DFT results

[revTPSS] Y3Ni19B10 [C2/m]: net moment = 0.00 μB per atom
[r2SCAN] orthorhombic Ag2 Al1 Zn1 [Pmm2, No. 25]: net moment = 0.00 μB per atom
[r2SCAN+rVV10] orthorhombic C2 Fe1 Y2 [Pnma, No. 62]: net moment = 0.13 μB per atom
[r2SCAN] rhombohedral Hf1 O1 Zr3 [R3, No. 146]: net moment = 0.00 μB per atom
[r2SCAN] cubic Cu4 Mg1 Sr1 [F-43m, No. 216]: net moment = 0.00 μB per atom
[HSE06] MgInGaTe4 [I-4]: net moment = 0.00 μB per atom
[r2SCAN+rVV10] tetragonal Na1 Se5 Sn4 [I4/m, No. 87]: net moment = 0.00 μB per atom
[r2SCAN+rVV10] tetragonal Be1 Hg1 S2 [I-42d, No. 122]: net moment = 0.00 μB per atom
[r2SCAN] triclinic Cr1 Li8 Mg7 O16 Rb8 [P1, No. 1] (remark: the magnetic order is undecided): net moment = 0.10 μB per atom
[r2SCAN+D4] rhombohedral S2 Sb4 Te1 [R-3m, No. 166]: net moment = 0.00 μB per atom
[r2SCAN+rVV10] monoclinic As24 Cd11 Re1 [P2, No. 3] (remark: the magnetic order is undecided): net moment = 0.00 μB per atom
[r2SCAN+rVV10] monoclinic In2 Se6 Zn3 [Cm, No. 8]: net moment = 0.00 μB per atom
[r2SCAN+rVV10] Pd [Fm-3m]: net moment = 0.42 μB per atom
[rev-vdW-DF2] trigonal C1 Y3 [P-3m1, No. 164]: net moment = 0.00 μB per atom
[r2SCAN] beta-Gd2B4O9 (remark: the magnetic order is undecided): net moment = 0.00 μB per atom
[r2SCAN] CaB2C6 [Fmm2]: net moment = 0.00 μB per atom